Simulation summary

Compound  Space group  Functional  Result
MgNi6Al5  Immm  r2SCAN  reflectance at a wavelength of 450 nm 47 %; reflectance at a wavelength of 550 nm 37 %; reflectance at a wavelength of 633 nm 38 %; reflectance at a wavelength of 650 nm 40 %
Ni2Sr  C2/m  r2SCAN  ratio of absorption cross-section to particle volume for a small sphere suspended in water at wavelengths of 400 to 700 nm 19 μm²/μm³; ratio of absorption cross-section to particle volume for a small sphere suspended in water at wavelengths of 700 to 1350 nm 4.7 μm²/μm³
RhCo2Sr3O9  C2  r2SCAN+U  density of states effective mass for electrons 3.8 m_e; 300 K effective density of conduction-band states NC 1.9e+20 cm^-3; separation between the lowest conduction band and the next one of the same spin 0.16 eV; effective mass of a hole (m*h) 5.8 m_e; hole density-of-states effective mass 5.5 m_e; Nv at 300 K 3.3e+20 cm^-3
Mg2CaSrF8  I-4  r2SCAN  volume per atom 13.3 Å³/atom